Computed values

PBEsol run on lone Co adatom on the Pb-alloyed Ta(110) surface, with Pb in 25% of top-layer sites (remark: the same calculation in r2SCAN+rVV10 missed its lab check on metal adatoms; the adatom is metastable, as it's lower once it enters or rearranges the surface; functionals disagree on its spin; the added element's arrangement is assumed) finished: E_ad, free-atom reference (negative for exothermic adsorption) = -5.126 eV
PBEsol run on Zr_1 on Cu(110) (remark: the same calculation in r2SCAN+rVV10 missed its lab check on metal adatoms; the adatom is metastable, as it's lower once it enters or rearranges the surface) finished: E_ad, free-atom reference (negative for exothermic adsorption) = -5.718 eV
PBEsol run on isolated Cu_ad on Pt(111) with a 1/4 ML C adlayer (remark: the same calculation in r2SCAN+rVV10 missed its lab check on metal adatoms; the added element's arrangement is assumed) finished: E_ad, free-atom reference (negative for exothermic adsorption) = -3.484 eV
r2SCAN+rVV10 run on a single Al adatom on Ag(111) under 1.5% of biaxial tension (remark: this method missed its lab check on metal adatoms) finished: E_ad, free-atom reference (negative for exothermic adsorption) = -2.665 eV
r2SCAN+rVV10 run on lone Co adatom on the Cu-alloyed Al(111) surface, with Cu in 25% of top-layer sites (remark: this method missed its lab check on metal adatoms; a lower site may have been missed; the adatom is metastable, as it's lower once it enters or rearranges the surface; functionals disagree on its spin; the added element's arrangement is assumed) finished: E_ad, free-atom reference (negative for exothermic adsorption) = -3.005 eV
rev-vdW-DF2 run on adsorbed Cr monomer on TiN(111) precovered with one monolayer of O in the positions of the next N atoms (remark: the same calculation in r2SCAN+rVV10 missed its lab check on metal adatoms; an idealized termination) finished: E_ad, free-atom reference (negative for exothermic adsorption) = -2.546 eV
rev-vdW-DF2 run on a single Ti adatom on monolayer WS2 under 1.5% of biaxial tension (remark: the same calculation in r2SCAN+rVV10 missed its lab check on metal adatoms; a closer site of lower spin may have been missed) finished: E_ad, free-atom reference (negative for exothermic adsorption) = -2.238 eV
r2SCAN+rVV10 run on lone Co adatom on the Zr-alloyed Ru(0001) surface, with Zr in 25% of top-layer sites (remark: this method missed its lab check on metal adatoms; the added element's arrangement is assumed) finished: E_ad, free-atom reference (negative for exothermic adsorption) = -4.499 eV